DFT results

With PBE0-D3(BJ), we obtain for the gas-phase reaction W(CO)5 → W(CO)4 + CO a R(W-C_LG) in the reactant, LG = leaving group of 2.040 angstrom, a total Mayer-Wiberg bond order to the leaving ligand of 0.85, a reciprocal of the compliance constant of the bond that breaks of 238 N/m, an atoms-in-molecules (AIM) charge on the leaving ligand in the reactant of -0.28 e and an unrelaxed electronic dissociation energy of 222 kJ mol⁻¹. With PBE0-D3(BJ), we obtain for the gas-phase reaction W(CO)5(PMe3) → W(CO)4(PMe3) + CO a R(W-C_LG) in the reactant, LG = leaving group of 2.035 angstrom, a total Mayer-Wiberg bond order to the leaving ligand of 0.86, a reciprocal of the compliance constant of the bond that breaks of 254 N/m, an atoms-in-molecules (AIM) charge on the leaving ligand in the reactant of -0.32 e and an unrelaxed electronic dissociation energy of 232 kJ mol⁻¹. With PBE0-D3(BJ), we obtain for the gas-phase reaction WEtF5 → WF5 + Et a R(W-C_LG) in the reactant, LG = leaving group of 2.104 angstrom, a total Mayer-Wiberg bond order to the leaving ligand of 0.90, a reciprocal of the compliance constant of the bond that breaks of 218 N/m, an atoms-in-molecules (AIM) charge on the leaving ligand in the reactant of -0.17 e and an unrelaxed electronic dissociation energy of 294 kJ mol⁻¹. Calculations on the gas-phase reaction W(nPr)F5 → WF5 + nPr with PBE0-D3(BJ) yield a R(W-C_LG) in the reactant, LG = leaving group of 2.103 angstrom, a total Mayer-Wiberg bond order to the leaving ligand of 0.90, a reciprocal of the compliance constant of the bond that breaks of 219 N/m, an atoms-in-molecules (AIM) charge on the leaving ligand in the reactant of -0.17 e and an unrelaxed electronic dissociation energy of 298 kJ mol⁻¹.